First-principles data

Q: What does ωB97X-D3(BJ) give for gaseous SiI(OMe)3 (name: iodotrimethoxysilane)?
A: The Hirshfeld charge on the Si atom is 0.48 e, the Hirshfeld charge on the I atom is -0.12 e and the Hirshfeld charge on each methoxo ligand is -0.12 e.

Q: What does r²SCAN+rVV10 give for an inhibitor layer of acetone (bound by acetone → C3H5O* + ½ H2) on bare Ru(0001) (1.57 nm² cell) (remark: this method missed its lab check on layers' densities and losses)?
A: The saturation coverage (until sites run out or further molecules gain over 1.0 eV less than the first) is 4.4 molecules per nm².